Simulation summary

Formula & Case & Method & Remark & Result \\
\hline
Si(001)-(2×1) with SB steps having rebonded edges and H passivation away from the reaction site & reaction Si2H6(g) → SiH3* + SiH3* (dissociative adsorption; SiH3 goes to the Si atom and SiH3 to the Ge atom) at two neighbouring rebonded atoms at a step's foot (bare Si and bare Ge), surface supercell of 4.73 nm² & transition-state theory on r2SCAN+rVV10 & this method missed its lab check on barriers & log10 of the rate constant of crossing the barrier in s⁻¹ (from the adsorbed state, 800 °C) 10.5; log10 of the rate constant of crossing the barrier in s⁻¹ (from the adsorbed state, 1000 °C) 10.8 \\
H-terminated Si(001)-(2×1) except at the reaction site & reaction Si2H6(g) → SiH3* + SiH3* (dissociative adsorption) at neighbouring atoms of two dimers in one row (bare Si and bare Si), surface supercell of 2.36 nm² & transition-state theory on r2SCAN+rVV10 & this method missed its lab check on barriers & log10 of the rate constant of crossing the barrier in s⁻¹ (from the adsorbed state, 800 °C) 10.3; log10 of the rate constant of crossing the barrier in s⁻¹ (from the adsorbed state, 1000 °C) 10.5 \\
amorphous SiO$_2$ with 4.1 OH/nm² & reaction O-H* + O-ZnMe* → (O)2Zn* + CH4 (later ligand exchange; following O-H* + ZnMe2 → O-ZnMe* + CH4; the grafted Zn is bonded to one O of the surface), surface supercell of 1.45 nm² & transition-state theory on r2SCAN+rVV10 & this method missed its lab check on barriers; may be largely strain; one patch of a glass that a learned potential made & log10 of the rate constant of crossing the barrier in s⁻¹ (100 °C) -2.9; log10 of the rate constant of crossing the barrier in s⁻¹ (200 °C) 0.2; log10 of the rate constant of crossing the barrier in s⁻¹ (300 °C) 2.3; log10 of the rate constant of crossing the barrier in s⁻¹ (400 °C) 3.7 \\